DFT results

## the reaction HCOOH* → HCO* + OH* on Ir(111) precovered with 3.1 acac per nm², 1.61 nm² cell, acac: acetylacetonate
RPBE//rev-vdW-DF2 results
remark: the layer has a lower arrangement that the search missed; counts from the reactant's rearranged layer; the top may be too high, as its layer is in a higher form than the reactant's; the search may have missed a lower arrangement of the layer; any barrier to entering the layer is left out
energy of the transition state relative to the gas-phase reactant: 1.99 eV

## HCOOH* → HCO* + OH* over Ru(10-15) precovered with 1,3-cyclohexadiene at 1.2 nm⁻², 1.69 nm² cell, chd: 1,3-cyclohexadiene
rev-vdW-DF2 results
remark: this method missed its lab check on clean surfaces' barriers; any barrier to entering the layer is left out
energy of the transition state relative to the gas-phase reactant: -0.69 eV

## reaction AlH3(N(CH3)3)* → AlH2(N(CH3)3)* + H* on Al/Sc-terminated Al3Sc(111) precovered with 5.2 I per nm², 1.16 nm² cell
optB88-vdW//rev-vdW-DF2 results
remark: the same calculation in rev-vdW-DF2 missed its lab check on clean surfaces' barriers
energy of the transition state relative to the gas-phase reactant: -1.04 eV

## elementary step Si3H8(ads) → SiH3SiH2SiH2(ads) + H(ads) on PF3-precovered (2.9 nm⁻²) δ-Ni2Si(100) with Ni termination, indexed in the b < a < c setting, 1.05 nm² cell
optB88-vdW//rev-vdW-DF2 results
remark: the same calculation in rev-vdW-DF2 missed its lab check on clean surfaces' barriers; the layer rearranges into a higher form than its reference, and a lower one may exist
energy of the transition state relative to the gas-phase reactant: -2.84 eV
energy of the transition state less that on the clean surface, both relative to the gas: 0.34 eV